Calculated properties

With r2SCAN+U, we obtain for Br6 K1 Pu2 in P-31m an E_form of -2.00 eV/atom.
Calculations on ferroelectric perovskite cadmium titanate in Pna2_1 with r²SCAN yield an E_form of -2.52 eV/atom. Experiment gives CdTiO3 (phase not stated) a formation enthalpy of -1231.8 kJ/mol (298 K).
With r²SCAN, we obtain for Au9 Sr2 Zn3 in C222 an E_form of -0.47 eV/atom.
Calculations on Am1 Cl1 F2 in Cmcm with r²SCAN yield an E_form of -3.46 eV/atom.
With r2SCAN+rVV10, we obtain for Ag1 Cl6 Rb3 Tl2 in C2/m an E_form of -1.61 eV/atom.
Calculations on SrNpO4 in C2/m with r²SCAN yield an E_form of -3.21 eV/atom.
Calculations on Ga1 N1 O1 Zn1 in P3m1 with r²SCAN yield an E_form of -1.06 eV/atom.
With r²SCAN, we obtain for Ga2 Sn1 Ti3 in Cmmm an E_form of -0.42 eV/atom.
Calculations on YFe10Si2 in Immm with r²SCAN yield an E_form of -0.19 eV/atom.
With r²SCAN, we obtain for Cr1 Mn1 in Pm-3m an E_form of 0.02 eV/atom.
Calculations on La3As2P in Immm with r2SCAN+rVV10 yield an E_form of -1.83 eV/atom.
With r²SCAN, we obtain for I2 O6 Pb3 Se2 in C2/c an E_form of -1.04 eV/atom.